4H-SiC (P63mc), Ni on Si's site, 4H polytype, charge 0, spin 1, on the hexagonal site of Si, about Cs symmetry, nucleus: C with 4 Si at 1.88 to 1.89 Å, 4.74 Å from the atom with the most spin, mean of 2 alike by r²SCAN on HSE06 geometries (remark: in a test radical the isotropic part was over 25% off the all-electron value) => isotropic HFCC for ¹³C 5.86 MHz, anisotropic ¹³C HFC A_aniso (A∥ = A_iso + 2A_aniso) 1.30 MHz